## copper(I) tetracyanoborate [P-43m, cubic]
r²SCAN+rVV10 results
calculated density: 1.91 g/cm^3
energy above the convex hull of competing phases: 516 meV/atom
cohesive energy of the solid: 5.82 eV/atom
expt.: density 1.849 g/cm³ (from X-ray cell)

## W3Mn3C [Fd-3m]
DFT-r2SCAN results
calculated density: 13.54 g/cm^3
energy above the convex hull of competing phases: 68 meV/atom
cohesive energy of the solid: 5.87 eV/atom
D(EF): 0.41 per eV per atom

## ThTc2 [P63/mmc]
DFT-r2SCAN results
calculated density: 12.26 g/cm^3
energy above the convex hull of competing phases: -9 meV/atom
cohesive energy of the solid: 6.28 eV/atom
D(EF): 0.72 per eV per atom

## NaNi2Ge2 [I4/mmm, tetragonal]
DFT-PBE results
calculated density: 5.73 g/cm^3
energy above the convex hull of competing phases: 43 meV/atom
cohesive energy of the solid: 3.84 eV/atom
D(EF): 0.53 per eV per atom

## SrIrN [P42/mmc, tetragonal]
DFT-r2SCAN results
calculated density: 8.76 g/cm^3
energy above the convex hull of competing phases: -127 meV/atom
cohesive energy of the solid: 5.29 eV/atom
D(EF): 0.26 per eV per atom

## CuInSnTe4 [I-4, tetragonal]
r²SCAN+rVV10 results
calculated density: 5.90 g/cm^3
energy above the convex hull of competing phases: 16 meV/atom
cohesive energy of the solid: 3.15 eV/atom

## PtInGa [F-43m, cubic]
DFT-PBE results
calculated density: 10.24 g/cm^3
energy above the convex hull of competing phases: 50 meV/atom
cohesive energy of the solid: 3.97 eV/atom
D(EF): 0.41 per eV per atom

## aluminium oxyhydroxide [Cmc21, orthorhombic]
r²SCAN+D4 results
calculated density: 3.15 g/cm^3
energy above the convex hull of competing phases: 12 meV/atom
expt.: AlO(OH) (diaspore, Pnma): density 3.4 g/cm³

## InTaS2 [P-6m2, hexagonal]
DFT-r2SCAN results
calculated density: 7.30 g/cm^3
energy above the convex hull of competing phases: 41 meV/atom
cohesive energy of the solid: 5.03 eV/atom
D(EF): 0.36 per eV per atom

## SrLa3SbSe3 [Pm-3m]
r²SCAN+rVV10 results
calculated density: 5.88 g/cm^3
energy above the convex hull of competing phases: 23 meV/atom
cohesive energy of the solid: 5.28 eV/atom
D(EF): 0.39 per eV per atom

## Li2BC [R3m]
r²SCAN+rVV10 results
calculated density: 1.53 g/cm^3
energy above the convex hull of competing phases: 19 meV/atom
cohesive energy of the solid: 4.63 eV/atom
D(EF): 0.14 per eV per atom

## CaGaN [P4/nmm, tetragonal]
DFT-r2SCAN results
calculated density: 4.32 g/cm^3
energy above the convex hull of competing phases: -12 meV/atom
cohesive energy of the solid: 4.10 eV/atom
D(EF): 0.14 per eV per atom
expt.: CaGaN (phase not stated): density 4.29 g/cm³ (tetragonal)

## Pd2BiSb [P-6m2]
DFT-PBEsol results
calculated density: 10.67 g/cm^3
D(EF): 0.47 per eV per atom

## Cs2LiPS4 [C2]
DFT-r2SCAN results
calculated density: 2.92 g/cm^3
energy above the convex hull of competing phases: 14 meV/atom
cohesive energy of the solid: 3.47 eV/atom

## thallium tricyanomethanide [P-1, triclinic]
DFT-r2SCAN results
calculated density: 3.21 g/cm^3
energy above the convex hull of competing phases: 391 meV/atom
cohesive energy of the solid: 5.48 eV/atom

## RbK3BH4 [P-4m2, tetragonal]
DFT-r2SCAN results
calculated density: 1.15 g/cm^3
energy above the convex hull of competing phases: 19 meV/atom
cohesive energy of the solid: 2.38 eV/atom
D(EF): 0.28 per eV per atom

## Nb2Al [P-3m1]
r²SCANh results
calculated density: 6.81 g/cm^3
expt.: Nb2Al (P42/mnm): density 6.895 g/cm³ (X-ray)

## ThRh2B2 [I4/mmm, tetragonal]
DFT-r2SCAN results
calculated density: 10.44 g/cm^3
energy above the convex hull of competing phases: 136 meV/atom
cohesive energy of the solid: 6.54 eV/atom
D(EF): 0.30 per eV per atom

## Zr2PCl2 [P63/mmc, hexagonal]
r²SCAN+rVV10 results
calculated density: 4.56 g/cm^3
energy above the convex hull of competing phases: 99 meV/atom
cohesive energy of the solid: 5.38 eV/atom
D(EF): 0.41 per eV per atom

## Cs2AgRhCl6 [Fm-3m, cubic]
r²SCAN+rVV10 results
calculated density: 4.45 g/cm^3
energy above the convex hull of competing phases: -14 meV/atom
cohesive energy of the solid: 3.36 eV/atom

## Ba3Cu2Sc2O5S2 [I4/mmm, tetragonal]
DFT-r2SCAN results
calculated density: 5.50 g/cm^3
energy above the convex hull of competing phases: 27 meV/atom
cohesive energy of the solid: 5.65 eV/atom

## Nb6Mo2C7 [P4332, cubic]
DFT-r2SCAN results
calculated density: 7.81 g/cm^3
energy above the convex hull of competing phases: 76 meV/atom
cohesive energy of the solid: 7.36 eV/atom
D(EF): 0.46 per eV per atom

## sodium hydride [P63/mmc, hexagonal]
rev-vdW-DF2 results
calculated density: 1.21 g/cm^3
expt.: NaH (rock salt, Fm-3m): density 1.38 g/cm³ (direct determination)

## tetragonal silicon disulfide [I-42d, tetragonal]
r²SCAN+rVV10 results
calculated density: 2.35 g/cm^3
energy above the convex hull of competing phases: 7 meV/atom
cohesive energy of the solid: 4.40 eV/atom
expt.: SiS2 (Ibam): cohesive energy 4.21 eV per atom (heats of formation); SiS2 (orthorhombic, Ibam): density 2.02 g/cm³

## Rb3LuGe3O9 [P1]
DFT-r2SCAN results
calculated density: 4.85 g/cm^3
energy above the convex hull of competing phases: -36 meV/atom
cohesive energy of the solid: 4.99 eV/atom

## LiNbMoO6 [Pc]
DFT-r2SCAN results
calculated density: 4.53 g/cm^3
energy above the convex hull of competing phases: 44 meV/atom
cohesive energy of the solid: 5.86 eV/atom

## CsTaWO6 [Cm, monoclinic]
DFT-r2SCAN results
calculated density: 6.78 g/cm^3
energy above the convex hull of competing phases: 136 meV/atom
cohesive energy of the solid: 6.33 eV/atom

## RbLu2F7 [Cmmm, orthorhombic]
DFT-r2SCAN results
calculated density: 6.32 g/cm^3
energy above the convex hull of competing phases: 48 meV/atom
cohesive energy of the solid: 5.66 eV/atom

## mercury indium selenide [Pc, monoclinic]
r²SCAN+rVV10 results
calculated density: 6.20 g/cm^3
energy above the convex hull of competing phases: 5 meV/atom
cohesive energy of the solid: 2.98 eV/atom
expt.: HgIn2Se4 (defect chalcopyrite, I-4): density 6.3 g/cm³

## SrCaNF [R3m, rhombohedral]
DFT-r2SCAN results
calculated density: 3.91 g/cm^3
energy above the convex hull of competing phases: 21 meV/atom
cohesive energy of the solid: 4.53 eV/atom

## LiCdGaF6 [P-31c, trigonal]
DFT-r2SCAN results
calculated density: 4.95 g/cm^3
energy above the convex hull of competing phases: 44 meV/atom
cohesive energy of the solid: 4.01 eV/atom

## CrVO4-type InPO4 [Cmcm]
DFT-r2SCAN results
calculated density: 4.78 g/cm^3
energy above the convex hull of competing phases: -60 meV/atom
cohesive energy of the solid: 5.11 eV/atom
expt.: density 4.9 g/cm³